DFT results

Formula	Symmetry	Case	Functional	Result
calcite-type GaBO3	R-3c	-	AFQMC on cohesion (with the RPA's size correction)	cohesive energy from auxiliary-field quantum Monte Carlo 5.84 eV/atom; fraction of the cohesive energy due to electron correlation 31.4 %
MnRh2O4	Fd-3m	(100) surface	r2SCAN+U	surface energy σ 1.6 J/m^2
SrMg2Bi2(10-11) slab	P-3m1	-	r2SCAN	surface energy σ 0.4 J/m^2
Cu2Te3	C2/m	-	rev-vdW-DF2	density ρ 7.29 g/cm3; energy relative to competing phases 30 meV per atom; N(E_F) 0.41 per eV per atom